Calculated properties

r2SCAN run on La3PtO7 (lanthanum platinum oxide) in #63 finished: centroid of the phonon DOS = 288 cm^-1, θD (from mean phonon frequency) = 552 K, width of the largest phonon bandgap = 0 cm^-1, phonon zero-point energy EZP = 53.5 meV atom⁻¹, isochoric specific heat capacity (298 K) = 0.314 kJ/(kg K)
r2SCAN + spin-orbit coupling run on alpha-RuP4 in #14, electron transport (remark: The undoped crystal's own electrons and holes change the coefficient by 10 μV/K or more up to 10¹⁹ per cm³ at 900 K, and the second set's often at heavier doping and lower temperature too. Those values hang on the gap, and on giving electrons and holes the same relaxation time. r2SCAN usually makes a gap too narrow. HSE06 gives these bands a gap of 1.49 eV) finished: thermopower at 900 K for a doping level of 1e+18 cm⁻³ = -149 μV/K, thermopower at 900 K for a doping level of 1e+19 cm⁻³ = -546 μV/K, thermopower at 900 K for a doping level of 1e+20 cm⁻³ = -385 μV/K, thermopower at 900 K for a doping level of 1e+21 cm⁻³ = -192 μV/K
r2SCAN and r2SCAN+rVV10 run on Sb2TeS2 in #160 finished: static dielectric constant = 217.0
r2SCAN + spin-orbit coupling run on 3R-CuAlO2, electron transport finished: thermopower at 300 K for a doping level of 1e+18 cm⁻³ = -477 μV/K, thermopower at 300 K for a doping level of 1e+19 cm⁻³ = -282 μV/K, thermopower at 300 K for a doping level of 1e+20 cm⁻³ = -113 μV/K, thermopower at 300 K for a doping level of 1e+21 cm⁻³ = -32 μV/K
HSE06 + spin-orbit coupling run on AgZnAsS3 in Cc, electrons finished: peak τ-scaled power factor σS²/τ at 300 K under the constraint abs(S) ≥ 100 μV K⁻¹ = 19 ×10¹⁰ W/(m K² s)
r2SCAN+U run on Sr2FeRuO6 in C2/m finished: highest lattice vibrational frequency = 772 cm^-1, centroid of the phonon DOS = 311 cm^-1, θD (from mean phonon frequency) = 596 K, width of the largest phonon bandgap = 95 cm^-1, phonon zero-point energy EZP = 57.7 meV atom⁻¹, isochoric specific heat capacity (298 K) = 0.472 kJ/(kg K)
r2SCAN run on pseudowollastonite-type BaGeO3, T = 300 K finished: median mean free path of heat-carrying phonons = 39 nm, v_median of heat-carrying phonons = 2.3 km s⁻¹, median relaxation time τ of the heat carriers = 12 ps
r2SCAN run on AuOCl in #148 finished: static dielectric constant = 6.6
HSE06 run on SrWON2 in #1 finished: electronic contribution to the dielectric constant = 7.67, optical refractive index = 2.77, n_max − n_min = 0.291, sub-bandgap reflectance = 0.220, electronic dipole polarizability = 10.6 Å³ per formula unit
r2SCAN + spin-orbit coupling run on ordered GaSb0.5P0.5 in #122, holes (remark: The undoped crystal's own electrons and holes change the coefficient by 10 μV/K or more up to 10¹⁸ per cm³ at 900 K, and the second set's often at heavier doping and lower temperature too. Those values hang on the gap, and on giving electrons and holes the same relaxation time. r2SCAN usually makes a gap too narrow. HSE06 gives these bands a gap of 1.53 eV) finished: peak τ-scaled power factor σS²/τ at 300 K under the constraint abs(S) ≥ 100 μV K⁻¹ = 6.0 ×10¹⁰ W/(m K² s), peak τ-scaled power factor σS²/τ at 600 K under the constraint abs(S) ≥ 100 μV K⁻¹ = 25 ×10¹⁰ W/(m K² s)
r2SCAN+U run on LaMoO4 (lanthanum molybdenum oxide) in #63, T = 300 K finished: κL along a = 8.2 W/(m K), LTC along the b-axis = 2.8 W/(m K), κL along c = 4.3 W/(m K)
r2SCAN+U run on CoMnSc2O6 in P21/c finished: per-axis rms displacement of Co atoms from equilibrium at 298 K = 0.067 Å, per-axis rms displacement of Mn atoms from equilibrium at 298 K = 0.055 Å, per-axis rms displacement of Sc atoms from equilibrium at 298 K = 0.072 Å, per-axis rms displacement of O atoms from equilibrium at 298 K = 0.078 Å
r2SCAN run on TlPO4 in Cmcm, at 300 K finished: wavenumber below which vibrational modes carry 50% of the heat current = 54 cm^-1, wavenumber below which vibrational modes carry 90% of the heat current = 194 cm^-1
r2SCAN+U run on ZnFeRhO4 (zinc iron rhodium oxide) in #74, T = 600 K finished: κph = 11 W/(m K), κ_lat without phonon-isotope scattering = 11 W/(m K), phonon thermal conductivity for a grain size of 100 nm = 6.6 W/(m K), lattice heat diffusivity = 3.1 mm²/s, isochoric volumetric heat capacity = 3.54 MJ/(m³ K), heat-capacity-weighted anharmonic linewidth-to-frequency ratio in percent = 2.4
r2SCAN+rVV10 run on NiPSe3 in C2/m finished: rms displacement u_rms of Se along [100] at T = 298 K = 0.091 Å, b-axis RMS displacement of Se at 298 K = 0.091 Å, u_rms of Se along c at 298 K = 0.109 Å
r2SCAN + spin-orbit coupling run on tugtupite (Na4BeAlSi4O12Cl), electron transport finished: thermopower at 300 K for a doping level of 1e+18 cm⁻³ = -407 μV/K, thermopower at 300 K for a doping level of 1e+19 cm⁻³ = -216 μV/K, thermopower at 300 K for a doping level of 1e+20 cm⁻³ = -70 μV/K
PBEsol+U run on NbVO4 (niobium vanadium oxide) in #109 finished: strongest IR peak position = 81 cm^-1, intensity of the strongest IR band = 2432 km/mol, sum of infrared (IR) band intensities = 10818 km/mol, highest polar longitudinal optical phonon frequency = 749 cm^-1
r2SCAN+rVV10 run on RbPbPS4 in P212121 (remark: without LO-TO splitting) finished: top zone-centre optical mode = 572 cm^-1
r2SCAN run on SrCaZnP2 (strontium calcium zinc phosphide) in #36 finished: rms displacement u_rms of Zn along [100] at T = 298 K = 0.088 Å, b-axis RMS displacement of Zn at 298 K = 0.133 Å, u_rms of Zn along c at 298 K = 0.113 Å, rms displacement u_rms of P along [100] at T = 298 K = 0.083 Å, b-axis RMS displacement of P at 298 K = 0.106 Å, u_rms of P along c at 298 K = 0.100 Å
HSE06 + spin-orbit coupling run on Ag2CdSnTe3S in #8, electron transport finished: thermopower at 300 K for a doping level of 1e+18 cm⁻³ = -213 μV/K, thermopower at 300 K for a doping level of 1e+19 cm⁻³ = -75 μV/K, thermopower at 300 K for a doping level of 1e+20 cm⁻³ = -44 μV/K
r2SCAN run on hexagonal Li2O2 finished: formation energy from the elements = -1.53 eV atom⁻¹; vs experimental value: formation enthalpy = -634.3 kJ/mol (298.15 K)
r2SCAN run on Mg2TaN3 in Cmc21, at 300 K finished: 100 × F_cubic/F_harmonic at classical thermal displacements = 14, percentage of the inverse lifetime of heat-carrying phonons due to four-phonon collisions = 2, wave-like tunneling share of κL in percent = 0.00
r2SCAN run on MgWO4 (magnesium tungsten oxide) in #15 (remark: has imaginary modes; without LO-TO splitting) finished: top zone-centre optical mode = 902 cm^-1; vs experimental value: MgWO4 (wolframite, P2/c): highest zone-centre phonon = 916.8 cm⁻¹ (298 K, highest Raman-active mode, Ag; infrared modes not listed, Raman spectroscopy)
r2SCAN+U run on SrCoRuO6 (strontium cobalt ruthenium oxide) in #149 finished: highest lattice vibrational frequency = 728 cm^-1, centroid of the phonon DOS = 380 cm^-1, θD (from mean phonon frequency) = 729 K, width of the largest phonon bandgap = 71 cm^-1, phonon zero-point energy EZP = 70.6 meV atom⁻¹, isochoric specific heat capacity (298 K) = 0.482 kJ/(kg K)
r2SCAN run on Mn3C (manganese carbide) in #62 finished: rms displacement u_rms of Mn along [100] at T = 298 K = 0.067 Å, b-axis RMS displacement of Mn at 298 K = 0.072 Å, u_rms of Mn along c at 298 K = 0.070 Å, rms displacement u_rms of C along [100] at T = 298 K = 0.066 Å, b-axis RMS displacement of C at 298 K = 0.103 Å, u_rms of C along c at 298 K = 0.081 Å
r2SCAN+rVV10 run on Rb3Se2S in P-62m (remark: without LO-TO splitting) finished: top zone-centre optical mode = 474 cm^-1
r2SCAN + spin-orbit coupling run on In4AsP3 in Amm2 (remark: The undoped crystal's own electrons and holes change the coefficient by 10 μV/K or more up to 10¹⁸ per cm³ at 900 K, and the second set's often at heavier doping and lower temperature too. Those values hang on the gap, and on giving electrons and holes the same relaxation time. r2SCAN usually makes a gap too narrow. HSE06 gives these bands a gap of 1.06 eV) finished: electrical conductivity per relaxation time σ/τ of the undoped material at 600 K = 0.0022 ×10¹⁸ per Ω m s, electrical conductivity per relaxation time σ/τ of the undoped material at 900 K = 0.048 ×10¹⁸ per Ω m s
r2SCAN run on ZnHfN2 (zinc hafnium nitride) in #156, T = 300 K finished: ω at 50% κph accumulation (100 nm grains) = 98 cm^-1, ω at 90% κph accumulation (100 nm grains) = 191 cm^-1
r2SCAN run on YAl2Si2 in P-3m1 finished: ħω_p = 4.7 eV, rms electron speed at EF = 0.75 ×10⁶ m/s, total density of states at EF (spin up + spin down) = 0.31 per eV per atom, electron-phonon interaction constant λel-ph = 0.28, λtr = 0.31, λtr-weighted median phonon energy = 21 meV
r2SCAN + spin-orbit coupling run on CaZrO3 (calcium zirconium oxide) in #63, electron transport finished: peak τ-scaled power factor σS²/τ at 300 K under the constraint abs(S) ≥ 100 μV K⁻¹ = 4.6 ×10¹⁰ W/(m K² s), peak τ-scaled power factor σS²/τ at 600 K under the constraint abs(S) ≥ 100 μV K⁻¹ = 14 ×10¹⁰ W/(m K² s)
r2SCAN+rVV10 run on GdOBr in #129, T = 600 K finished: κL along a = 4.6 W/(m K), LTC along the b-axis = 4.6 W/(m K), κL along c = 0.62 W/(m K)
r2SCAN run on AuIn3O6 in P-1, at 600 K finished: ω at 50% κph accumulation (100 nm grains) = 78 cm^-1, ω at 90% κph accumulation (100 nm grains) = 278 cm^-1